First-principles data

According to DFT-PBE, Sn2GeSi2 (R3m) has an atomic volume of 26.9 Å³/atom.

At the MEAM (force field) level, Fe4Co (Fmmm) (+1% uniaxial strain along [010]) shows an atomic volume of 11.6 Å³/atom.

According to DFT-PBEsol, monoclinic ZrTiC2 (P2/m, No. 10) has an atomic volume of 11.6 Å³/atom.

According to PET-OMAD-S (machine-learned potential), trigonal ZnSiN2 (zinc silicon nitride) (P3m1, No. 156) (pressurized to 1.5 GPa) has an atomic volume of 10.4 Å³/atom.